With DFT-r2SCAN, we obtain for SmNi2Ge2 [I4/mmm, no. 139] (remark: metallic, and in good metals electrons carry most of the heat) a ratio of bulk to shear moduli (K/G) of 2.28, a longitudinal speed of sound of 4.88 km/s, a sound velocity vT (shear mode) of 2.57 km/s, an average sound speed v_avg of 2.87 km/s, a Debye temperature of 337 K and a minimum phonon thermal conductivity of 0.87 W/m·K.
Calculations on Sc2AgAl [P4/mmm, no. 123] with DFT-r2SCAN (remark: metallic, and in good metals electrons carry most of the heat) yield a ratio of bulk to shear moduli (K/G) of 2.09, a longitudinal speed of sound of 5.41 km/s, a sound velocity vT (shear mode) of 2.92 km/s, an average sound speed v_avg of 3.26 km/s, a Debye temperature of 360 K and a minimum phonon thermal conductivity of 0.86 W/m·K.
Calculations on C9H7N3OS [P-1, no. 2] with r²SCAN+rVV10 yield a ratio of bulk to shear moduli (K/G) of 2.08, a longitudinal speed of sound of 3.70 km/s, a sound velocity vT (shear mode) of 2.00 km/s, an average sound speed v_avg of 2.24 km/s, a Debye temperature of 307 K and a minimum phonon thermal conductivity of 0.91 W/m·K.
With DFT-r2SCAN, we obtain for Sc8P3NS4 [R-3m] (remark: metallic, and in good metals electrons carry most of the heat) a ratio of bulk to shear moduli (K/G) of 1.41, a longitudinal speed of sound of 7.74 km/s, a sound velocity vT (shear mode) of 4.68 km/s, an average sound speed v_avg of 5.17 km/s, a Debye temperature of 595 K and a minimum phonon thermal conductivity of 1.4 W/m·K.
With DFT-r2SCAN, we obtain for RhIrPd [P-3m1, no. 164] (remark: metallic, and in good metals electrons carry most of the heat) a ratio of bulk to shear moduli (K/G) of 2.20, a longitudinal speed of sound of 5.26 km/s, a sound velocity vT (shear mode) of 2.80 km/s, an average sound speed v_avg of 3.13 km/s, a Debye temperature of 384 K and a minimum phonon thermal conductivity of 1.0 W/m·K.
With DFT-r2SCAN, we obtain for Ca2IrPd3Sn4 [P-4m2, no. 115] (remark: metallic, and in good metals electrons carry most of the heat) a ratio of bulk to shear moduli (K/G) of 3.71, a longitudinal speed of sound of 3.88 km/s, a sound velocity vT (shear mode) of 1.73 km/s, an average sound speed v_avg of 1.95 km/s, a Debye temperature of 207 K and a minimum phonon thermal conductivity of 0.52 W/m·K.
Calculations on Sm2O3 (samarium sesquioxide) [C2/m, no. 12] with DFT-r2SCAN yield a ratio of bulk to shear moduli (K/G) of 2.39, a longitudinal speed of sound of 5.37 km/s, a sound velocity vT (shear mode) of 2.78 km/s, an average sound speed v_avg of 3.11 km/s, a Debye temperature of 376 K and a minimum phonon thermal conductivity of 1.0 W/m·K. When Sm2O3 (phase not stated) is measured, the Debye temperature is 426 K.
Calculations on AgZnMn4Se8 [F-43m, no. 216] with DFT-r2SCAN (remark: metallic, and in good metals electrons carry most of the heat) yield a ratio of bulk to shear moduli (K/G) of 3.66, a longitudinal speed of sound of 4.05 km/s, a sound velocity vT (shear mode) of 1.81 km/s, an average sound speed v_avg of 2.05 km/s, a Debye temperature of 218 K and a minimum phonon thermal conductivity of 0.55 W/m·K.
Calculations on Ag2SnSe3 [Cmc2_1, no. 36] with r²SCAN+rVV10 yield a ratio of bulk to shear moduli (K/G) of 4.74, a longitudinal speed of sound of 3.30 km/s, a sound velocity vT (shear mode) of 1.34 km/s, an average sound speed v_avg of 1.52 km/s, a Debye temperature of 150 K and a minimum phonon thermal conductivity of 0.37 W/m·K.
Calculations on PdH2S4O14 [P2_1/c, no. 14] with r²SCAN+rVV10 yield a ratio of bulk to shear moduli (K/G) of 1.80, a longitudinal speed of sound of 3.80 km/s, a sound velocity vT (shear mode) of 2.15 km/s, an average sound speed v_avg of 2.39 km/s, a Debye temperature of 310 K and a minimum phonon thermal conductivity of 0.86 W/m·K.
With r²SCAN+rVV10, we obtain for ScTe2 [C2/m, no. 12] a ratio of bulk to shear moduli (K/G) of 2.37, a longitudinal speed of sound of 3.92 km/s, a sound velocity vT (shear mode) of 2.04 km/s, an average sound speed v_avg of 2.28 km/s, a Debye temperature of 228 K and a minimum phonon thermal conductivity of 0.50 W/m·K.
Calculations on Ti3NiIr2Ga3 [P-62m] with DFT-r2SCAN (remark: metallic, and in good metals electrons carry most of the heat) yield a ratio of bulk to shear moduli (K/G) of 1.95, a longitudinal speed of sound of 5.60 km/s, a sound velocity vT (shear mode) of 3.09 km/s, an average sound speed v_avg of 3.44 km/s, a Debye temperature of 420 K and a minimum phonon thermal conductivity of 1.1 W/m·K.